Within PBEsol, Mn$_{3}$Zn$_{2}$Ga$_{2}$(100) surface in C2/m (d$_{slab}$ = 13.4 Å) is found to have an electron work function of 4.31 eV.

Within HSEsol, a (11-20)-cut slab of La$_{4}$N$_{2}$O (thickness ≈ 9 Å, indices referred to the ordered cell) (remark: doubtful: this k-mesh is coarse for a metal) is found to have an electron work function of 2.52 eV.

Within HSE06, the (110) surface of Ni4AgAl5 in P4/mmm (8.1 Å film) is found to have an electron work function of 4.71 eV.

Experimentally, InAs (F-43m) has a work function of 4.9 eV (single crystal, (110) face, cleaved facet). B1 InAs(110) surface (d$_{slab}$ = 12.0 Å) was studied in PBEsol+D3(BJ), where its electron work function equals 4.70 eV.

TiNbSi(10-10) surface in P-62m (d$_{slab}$ = 11.7 Å) was studied in HISS+SOC, where its electron work function equals 4.01 eV.

Within PBEsol, Zr$_{2}$Ni$_{2}$GeSb(110) surface in I-42d (d$_{slab}$ = 6.3 Å) is found to have an electron work function of 4.19 eV.

Within LDA, the (001) surface of Sc4FeTe in C2/c (10.1 Å film) is found to have an electron work function of 3.41 eV.

Within PBEsol, the (010) surface of Zr6IrCu5 in Cmmm (13.6 Å film) is found to have an electron work function of 3.74 eV.

Within HSE06, a (001) film of CrAl12 (about 8 Å thick, with Si for the outermost Al) is found to have an electron work function of 4.37 eV.

Within PBEsol, the (010) surface of MoSi3C4 in Cm (6.1 Å film) is found to have an electron work function of 4.63 eV.

A (001)-cut slab of PdIn (about 10 Å thick, with aluminum in place of the outermost indium) was studied in GAM, where its electron work function equals 4.30 eV.

RuRh(10-11) surface in P-3m1 (d$_{slab}$ = 9.0 Å) was studied in vdW-DF2, where its electron work function equals 5.10 eV.